Within r2SCAN, hexagonal ZrP (P63/mmc) is found to have a mean absorption cross section per unit volume of a small sphere in water at wavelengths from 700 to 1350 nm of 5.5 μm² per μm³ and a mean absorption cross section per unit volume of a small sphere in water at wavelengths from 400 to 700 nm of 17.4 μm² per μm³.

LiPt₂Zn (Fm3̄m, cubic) was studied in r2SCAN, where its mean absorption cross section per unit volume of a small sphere in water at wavelengths from 700 to 1350 nm equals 4.2 μm² per μm³ and its mean absorption cross section per unit volume of a small sphere in water at wavelengths from 400 to 700 nm equals 16.0 μm² per μm³.

SrPtAl (Pnma, orthorhombic) was studied in r2SCAN, where its mean absorption cross section per unit volume of a small sphere in water at wavelengths from 700 to 1350 nm equals 6.1 μm² per μm³ and its mean absorption cross section per unit volume of a small sphere in water at wavelengths from 400 to 700 nm equals 23.3 μm² per μm³.

Zr₃Os₂Pt (P3̄m1, trigonal) was studied in r2SCAN, where its mean absorption cross section per unit volume of a small sphere in water at wavelengths from 700 to 1350 nm equals 5.5 μm² per μm³ and its mean absorption cross section per unit volume of a small sphere in water at wavelengths from 400 to 700 nm equals 12.2 μm² per μm³.

Y₆Se₅ (C2/m, monoclinic) (wavelength: 633, thickness: 10) was studied in PBEsol, where its mean absorption cross section per unit volume of a small sphere in water at wavelengths from 700 to 1350 nm equals 5.8 μm² per μm³ and its average interband ε_2 from 800 to 2500 nm equals 39.7.

CuSb2 (Pa-3) (wavelength: 633, thickness: 10) was studied in PBEsol, where its mean absorption cross section per unit volume of a small sphere in water at wavelengths from 700 to 1350 nm equals 2.1 μm² per μm³ and its average interband ε_2 from 800 to 2500 nm equals 64.6.

Sc₄GeSi₃ (Pmm2, orthorhombic) (wavelength: 633, thickness: 10) was studied in PBEsol, where its mean absorption cross section per unit volume of a small sphere in water at wavelengths from 700 to 1350 nm equals 7.1 μm² per μm³ and its average interband ε_2 from 800 to 2500 nm equals 20.4.

Within PBE, TiMoRe₂ (Fm3̄m, cubic) (wavelength: 633, thickness: 10) is found to have a mean absorption cross section per unit volume of a small sphere in water at wavelengths from 700 to 1350 nm of 3.0 μm² per μm³ and an average interband ε_2 from 800 to 2500 nm of 68.2.

Within r²SCAN+rVV10, PdSe2 (Pa-3) is found to have a mean absorption cross section per unit volume of a small sphere in water at wavelengths from 700 to 1350 nm of 9.0 μm² per μm³ and a mean absorption cross section per unit volume of a small sphere in water at wavelengths from 400 to 700 nm of 20.1 μm² per μm³.

Within PBEsol, NiHgIn₄ (Cmmm, orthorhombic) (wavelength: 633, thickness: 10) is found to have a mean absorption cross section per unit volume of a small sphere in water at wavelengths from 700 to 1350 nm of 2.4 μm² per μm³ and an average interband ε_2 from 800 to 2500 nm of 68.4.

Within r2SCAN, LiScSi (P6̄2m, hexagonal) is found to have a mean absorption cross section per unit volume of a small sphere in water at wavelengths from 700 to 1350 nm of 3.4 μm² per μm³ and a mean absorption cross section per unit volume of a small sphere in water at wavelengths from 400 to 700 nm of 14.6 μm² per μm³.

SrPdGa3 (Cmcm) was studied in r2SCAN, where its mean absorption cross section per unit volume of a small sphere in water at wavelengths from 700 to 1350 nm equals 4.8 μm² per μm³ and its mean absorption cross section per unit volume of a small sphere in water at wavelengths from 400 to 700 nm equals 20.5 μm² per μm³.

CaNiGaGe (Cmcm, orthorhombic) was studied in r2SCAN, where its mean absorption cross section per unit volume of a small sphere in water at wavelengths from 700 to 1350 nm equals 7.7 μm² per μm³ and its mean absorption cross section per unit volume of a small sphere in water at wavelengths from 400 to 700 nm equals 21.5 μm² per μm³.

PdGa₅ (I4/mcm, tetragonal) was studied in r2SCAN, where its mean absorption cross section per unit volume of a small sphere in water at wavelengths from 700 to 1350 nm equals 2.3 μm² per μm³ and its mean absorption cross section per unit volume of a small sphere in water at wavelengths from 400 to 700 nm equals 7.2 μm² per μm³.

Within PBEsol, RePt6Cu2 (P-3m1) (wavelength: 633, thickness: 10) is found to have a mean absorption cross section per unit volume of a small sphere in water at wavelengths from 700 to 1350 nm of 2.6 μm² per μm³ and an average interband ε_2 from 800 to 2500 nm of 64.2.

Within r2SCAN, Ag₂Sb₄Te₃ (P3̄m1, trigonal) is found to have a mean absorption cross section per unit volume of a small sphere in water at wavelengths from 700 to 1350 nm of 3.0 μm² per μm³ and a mean absorption cross section per unit volume of a small sphere in water at wavelengths from 400 to 700 nm of 11.9 μm² per μm³.